DFT results

Formula; Space group; Functional; Theoretical electronic band gap [eV]
CaCoNiGa2; P42/mmc; HSE12; 0.00